Computed values

| Compound | Space group | Theory | Energy of mixing from SrAg3Ga2 and SrAg3Al2 in the P6/mmm structure [meV/atom] |
|---|---|---|---|
| Sr2Ag6Al3Ga | P-6m2 | SCAN+rVV10 | -0.746 |